Computed values

At the r2SCAN+rVV10//rev-vdW-DF2 level, CH3OH(a) → CH3O(a) + H(a) on Ru(0001) precovered with 1.3 1,5-COD/nm² (1.59 nm² cell, cod: 1,5-cyclooctadiene) (remark: not checked against measurements) shows a ΔE_rxn (species adsorbed separately) of -0.79 eV. At the rev-vdW-DF2 level, the splitting of surface-bound NH3 into surface-bound NH2 and H on the rhodium (111) surface already carrying 1.9 ethylcyclopentadienyl ligands per square nanometer (cell cross-section 1.57 nm^2) (remark: this method missed its lab check on clean surfaces' barriers; the clean surface's cell may differ in width) shows a change in transition-state energy from the clean surface, with both energies relative to the gas of 0.19 eV. According to optB86b-vdW on r2SCAN geometries, the point defect Ir_Ni in Ni1 Si2 [Fm-3m] (remark: not checked against measurements) has an Ir impurity formation energy, referenced to bulk Ir and bulk Ni of -0.58 eV. At the RPBE//rev-vdW-DF2 level, CH2CH(O)CCH(a) → CHCCH(CH)O(a) + H(a) on the Ir(100) facet (remark: not checked against measurements) shows a ΔE_rxn (species adsorbed separately) of -0.12 eV. According to r2SCAN on r2SCAN+rVV10 geometries, a surface O atom (bonded to 4 Ga; 1.5 Å below the adsorbate-free surface's top heavy atom) beside reacted BCl3 (split into BCl2 (on Ga and O) and Cl (on Ga)) on bare β-Ga2O3(010) (coverage 0.73 per nm²) (remark: the surface is metastable, as it has a lower form; other products may be lower) has a Bader charge on O in the ground state of -1.30 e and a Q_Bader of O (final state, incl. core-hole charge) of -0.82 e. According to r2SCAN, a free-standing 0.58 nm diameter [10-10] nanowire of TaSi2 [P6222] (15 atoms per repeat, as Ta5Si10) (remark: not checked against measurements; partly reconstructed from the ideal cut) has a per-atom excess energy E_exc vs. bulk (0 K) of 1.307 eV atom⁻¹ and a (E − E_bulk)/A at 0 K (A the nominal surface area) of 2.09 J/m2. According to HSE06 on r2SCAN geometries, an O atom (bonded to 3 Ga and 1 Zn; 3.43 Å from the defect) at interstitial H (charge +1; as a hydroxyl; nearest metals Ga at 2.4 Å, Ga at 2.4 Å, Zn at 2.5 Å, Zn at 2.6 Å and Zn at 2.9 Å) in amorphous Ga-Zn-O with Ga:Zn = 1:1 (remark: such values missed their lab check; a learned potential made the glass; the sign means little, as η is near 1) has a C_Q(¹⁷O) of 3.24 MHz. According to ωB97M-V/SMD//B3LYP-D4 with 12 explicit outer waters plus a DLPNO-CCSD(T) correction found without them, H⁺ release from aqueous [Pd(C2H4NO2)(H2O)2]⁺ to form dissolved [Pd(C2H4NO2)(OH)(H2O)] (ligand, in any protonation state: glycinate) (remark: the same calculation in ωB97M-V/SMD missed its lab check; the method's mean absolute error on like measurements is 1.9 log units) has an acid dissociation constant (pKa) at 25 °C of 6.6. At the G0W0@ωB97X-D3(BJ)//ωB97X-D3(BJ) level, gaseous CF3CHO (name: trifluoroacetaldehyde) shows an IE of occupied level 7, numbered from the top with degenerate levels merged of 17.6 eV and an IE of occupied level 8, numbered from the top with degenerate levels merged of 19.7 eV. According to r2SCAN+rVV10//rev-vdW-DF2, bond cleavage in adsorbed CNH2 yielding CNH* + H* on the Mo/Si termination of tetragonal MoSi2(110) (remark: not checked against measurements) has a ΔE_rxn (species adsorbed separately) of 0.74 eV. At the HSE06 level, the point defect Os_Ti in antiferrodistortive SrTiO3 (charge +2, spin 1, about C1 symmetry, nucleus: O with 1 Os at 1.87 Å, 1 Ti at 2.15 Å and 2 Sr at 2.72 to 2.73 Å, 1.87 Å from the atom with the most spin, mean of 2 alike) (remark: some of the distortion may be the host's own) shows a p contribution to the site's PAW-sphere spin magnetisation of 0.068 electrons. According to a collision-limit estimate on r2SCAN-D4//PBE0-D3(BJ), the gas-phase reaction Pt(C5Me5)2 → Pt(C5Me5) + C5Me5 (remark: not checked against measurements) has an upper limit of log10 k∞ (k∞ in s⁻¹) at 200 °C of -12.1, an upper limit of log10 k∞ (k∞ in s⁻¹) at 300 °C of -6.4 and an upper limit of log10 k∞ (k∞ in s⁻¹) at 400 °C of -2.3. At the HSE06 level, the point defect Be_C in 4H-SiC [P63mc] (4H polytype, charge +1, spin 3/2, on the quasi-cubic site of C, about C3v symmetry, nucleus: C with 4 Si at 1.85 to 1.90 Å, 3.09 Å from the atom with the most spin, mean of 3 alike) (remark: this charge is never the stable one) shows a ¹³C Fermi contact term a of 7.15 MHz, a ¹³C anisotropic hyperfine parameter b (A∥ = a + 2b) of 2.25 MHz, a Voronoi spin population of the atom of 0.063 electrons, a net s-electron spin within the atom's projector augmented-wave sphere of 0.004 electrons and a p contribution to the site's PAW-sphere spin magnetisation of 0.034 electrons. According to r2SCAN+rVV10 on rescaled rev-vdW-DF2 geometries, Ge in place of one Si atom 2.6 Å below the Si/Ti-terminated Ti5Si3(0001) surface (remark: the same calculation in rev-vdW-DF2 missed its lab check on pure metals; the slab may have a lower magnetic state) has a reaction energy ΔE for host + Ge(s) → Ge-substituted host + Si(s) of 0.13 eV. At the r2SCAN+rVV10 level, the reaction Mg-O-H* + Sn(NMe2)4 → Mg-O-Sn(NMe2)3* + HNMe2 (next cycle's ligand exchange; following O-H* + MgCp2 → O-Mg(C5H5)* + CpH and then O-Mg(C5H5)* + H2O → O-Mg(OH)* + CpH; the grafted Mg is bonded to two O and one OH of the surface) on α-cristobalite SiO2(101) at a hydroxyl coverage of 4.9 nm⁻² (one OH per silanol Si) (slab area 1.63 nm² per cell) (remark: the reference surface relaxed to a lower form; the starting fragment isn't quite the equation's) shows a post-reaction bond distance R(Sn-O) of the newly formed bond of 2.13 angstrom. According to r2SCAN, an O atom (bonded to 3 Ga and 1 Zn; 3.58 Å from the defect) at interstitial H (charge +1; as a hydroxyl; nearest metals Ga at 2.3 Å, In at 2.6 Å, Ga at 2.8 Å, Ga at 2.8 Å and Ga at 2.9 Å) in amorphous In-Ga-Zn oxide (In:Ga:Zn = 1:2:1) (remark: not checked against measurements; a learned potential made the glass; without the cell's charged background, about 0.2 eV higher per unit of positive charge; with the core hole its sign may differ) has an initial-state chemical shift of the O 1s binding energy from its mean in the defect-free film of 0.78 eV and an initial-state ΔBE(O 1s) vs. the same atom without the defect of 0.21 eV. According to HSE06, the point defect Cr_Al in ordered In0.25Al0.75As [P-43m] (atomically ordered alloy) has a minimum Cr–As interatomic distance in charge state +1 of 2.45 angstrom, a displacement of Cr from the lattice site in charge state +1 of 0.01 angstrom, a minimum Cr–As interatomic distance in charge state 0 of 2.49 angstrom, a displacement of Cr from the lattice site in charge state 0 of 0.03 angstrom, a minimum Cr–As interatomic distance in charge state -1 of 2.52 angstrom and a displacement of Cr from the lattice site in charge state -1 of 0.00 angstrom. At the ωB97X-D3(BJ) level, gaseous Te(OiPr)2⁻ (doublet, anion of: diisopropoxotellurium) shows a center–ligand internuclear distance R(Te–O) of 2.137 angstrom and an O–Te–O angle of 171 °. At the LDA level, polar Pca2₁ HfO2 containing Gd on 12.5% of cation sites together with compensating O-site vacancies on 3.12% of O sites (0% biaxial strain relative to the polar phase's (001) plane, lowest-energy orientation for this phase, one Hf28Gd4O62 SQS cell) (remark: not checked against measurements) shows an energy referenced to the polar Pca21 film of 0.0 meV per formula unit. According to HSE06, oxygen vacancy (V_O) in amorphous indium hafnium zinc oxide with In:Hf:Zn = 3:1:2 (averaged over 3 sites with 4 In neighbours around the O site, E_F at the CBM, relative to ½O2) (remark: a learned potential made the glass; not checked against measurements; some of its traps are shallow in r2SCAN, and may ionise in a larger cell; at some sites another trap is over 1 eV lower) has a defect formation energy E^f[X^q] for q = 0 of 3.17 eV. At the ωB97M-V/C-PCM//B3LYP-D4 level, the aqueous cleavage of the Si-O bond of SiF-O at a corner of the cube Si8O12, whose other corners bear H (a cluster model of SiO2) by acid hydrolysis with H3O⁺ (3 extra explicit H2O, [etchant] = 1 M, associative pathway) (remark: this method missed its lab check; probably too high, as the hydronium must stay beside the bond) shows a largest free energy barrier at 25 °C measured from the reactants or any preceding minimum of 110.2 kJ mol⁻¹ and a log10(k_Eyring/s⁻¹) per bond at 25 °C with 1 mol/L etchant of -6.5. At the HSE06 level, F on O's site next to Ta on Hf's site in HfZrO4 [Pc] (polar orthorhombic phase, Hf and Zr in alternate (001) planes, charge -1, spin 1/2, on the O site with 2 Hf and 2 Zr at a mean 2.19 Å, about C1 symmetry, nucleus: Zr with 7 O at 2.04 to 2.31 Å, 3.17 Å from the atom with the most spin) (remark: hardly checked against measurements for such a metal; this charge is never the stable one; the isotropic part is numerically unsure by about 3 MHz; the isotropic part lacks core polarization) shows a ⁹¹Zr principal hyperfine coupling constant of smallest magnitude of 7.62 MHz, a ⁹¹Zr principal hyperfine coupling constant of intermediate magnitude of 19.8 MHz and a zirconium-91 principal hyperfine coupling (largest in magnitude) of 21.8 MHz. At the r2SCAN molecular dynamics level, the recoil ejection of F from the surface of fluorinated rutile GeO2(110), with 5.6 terminal F and 5.6 bridging F per nm² (one trajectory with 5.418 eV imparted along the outward normal to the topmost atom, F, held to the surface by 1 F-Ge bond, 1.07 nm² surface cell at 0 K) shows a restoring force on the fluorine atom at t = 7.73 fs of 4.11 eV/Å, a restoring force on the fluorine atom at t = 17.91 fs of 2.84 eV/Å, a restoring force on the fluorine atom at t = 32.6 fs of 1.09 eV/Å, a restoring force on the fluorine atom at t = 50.59 fs of 0.49 eV/Å and a restoring force on the fluorine atom at t = 74.58 fs of 0.14 eV/Å. At the r2SCAN level, cleavage on the (0001) plane of IrAl3 [P63/mmc] (Na3As-type structure, cut between atomic planes 1.24 Å apart, with Al outermost on both sides) (remark: r2SCAN probably overstates the clean faces' magnetism) shows a tensile stress across the cleavage plane when rigidly opened by 0.15 Å of 13.4 GPa, a tensile stress across the cleavage plane when rigidly opened by 0.3 Å of 20.3 GPa, a tensile stress across the cleavage plane when rigidly opened by 0.45 Å of 23.4 GPa, a tensile stress across the cleavage plane when rigidly opened by 0.56 Å of 24.0 GPa, a tensile stress across the cleavage plane when rigidly opened by 0.6 Å of 24.0 GPa and a tensile stress across the cleavage plane when rigidly opened by 0.8 Å of 21.9 GPa. According to HSE06, the point defect Li_Al in ordered Sc0.125Al0.875N [Cm] (ordered alloy, Wyckoff position 2a, coordinated by 4 N at an average distance of 1.91 Å) (remark: a lower state may be missing) has an emission FWHM at room temperature for electron capture in charge state -1 of 0.58 eV. According to r2SCAN with HSE06 band edges, interstitial Ar in FeSi-type RuSi [P213] (with the pure elements as reservoirs) (remark: an unsure finite-size correction; a lower state may be missing; not checked against measurements) has a formation energy (E_F = E_g/2) of 12.60 eV and a favoured charge state with the Fermi energy at the middle of the band gap of 2 e. According to LC-ωPBE-D3(BJ)/SMD//B3LYP-D4, the breaking of the Si–N bond by two molecules of aqueous HF in a Si(OH)3-NHSi(OH)3 cluster representing silicon nitride (3 additional explicit water molecules, 1 M preassociated etchant, associative pathway) (remark: this method missed its lab check; ωB97M-V's Si-N barriers are far below those from measured etch rates) has a largest free energy barrier at 25 °C measured from the reactants or any preceding minimum of 37.8 kJ mol⁻¹ and a log10 of the Eyring rate constant per bond (s⁻¹) at 25 °C and 1 M preassociated etchant of 6.2. At the LAK with a full core hole on r2SCAN geometries level, an O atom (neighbours Zn at 1.92 Å (which has 4 O), In at 2.07 Å (5 O), In at 2.10 Å (6 O), In at 2.42 Å (6 O); 1.86 Å from the defect) at an O vacancy (charge +2; the missing O was bonded to 3 In and 1 Zn; nearest metals Zn at 1.9 Å, In at 2.3 Å, In at 2.6 Å, In at 2.7 Å and In at 3.2 Å) in amorphous In-Zn-O with In:Zn = 2:1 (broadening = 1 eV, energy calibrated to expt. ZnO peak) (remark: such values missed their lab check; a learned potential made the glass) shows an O K-edge onset energy (σ = 0.25 Mb) of 531.85 eV, a centre of gravity of the oxygen K-edge X-ray absorption spectrum over 528–548 eV of 538.33 eV, a 1st peak energy in O K-XANES (of 3 peaks) of 533.6 eV, an energy of the 2nd of 3 maxima in the oxygen K-edge X-ray absorption spectrum of 537.4 eV and an oxygen K-edge NEXAFS peak position (3rd peak out of 3) of 544.3 eV. At the optB88-vdW//rev-vdW-DF2 level, the dissociation of adsorbed AlCl3 into adsorbed AlCl2 and Cl on the I-covered, Al-terminated Al3Ti(110) surface (6.4 I nm⁻²) (cell cross-section 1.4 nm^2) (remark: the same calculation in rev-vdW-DF2 missed its lab check on clean surfaces' barriers; the layer has a lower arrangement that the search missed; the saddle has no imaginary mode on a rigid slab; getting through the layer probably has a higher barrier; the saddle is mainly another motion than the bond's breaking; it binds differently on the clean surface) shows a change in transition-state energy from the clean surface, with both energies relative to the gas of 2.50 eV. According to RPBE ΔSCF on r2SCAN+rVV10 geometries, an O atom (bonded to H and C, and to Co of the surface) of intact adsorbed CF3COOH on clean Co(0001) surface (surface concentration Γ = 1.19 nm⁻²) (remark: its lab check passed, but had no case like this) has an O 1s BE (vs. E_F, one-point calibration to experiment) of 533.04 eV. According to r2SCAN with semicore states, an O atom (bonded to 1 In and 2 Ga at 1.82 to 2.03 Å) in amorphous In-Ga-Zn oxide (In:Ga:Zn = 1:4:1) (defect-free, quenched sample 3) (remark: such values missed their lab check; a learned potential made the glass) has a C_Q(¹⁷O) of 5.29 MHz. At the HSE06 ΔSCF on r2SCAN+rVV10 geometries level, a surface O atom (bonded to 3 Hf, and to Hf of the adsorbate; 2.6 Å below the adsorbate-free surface's top heavy atom) beside the adsorbed product of the step O-H* + O-Hf(NEtMe)3* → (O)2Hf(NEtMe)2* + HNEtMe (earlier: Hf(NEtMe)4 binds at O-H and loses NEtMe as HNEtMe) on amorphous HfO2 with a surface OH density of 6.7 nm⁻² (surface concentration Γ = 0.84 nm⁻²) (remark: its lab check passed, but had no case like this; one small patch, and a learned potential made the glass; the product may have lower forms) shows an O 1s binding energy (referenced to the vacuum level of the adsorbate-free surface, calibrated to one measured line) of 534.92 eV and a binding energy offset of the oxygen 1s photoemission peak from the substrate's own peak of 0.57 eV.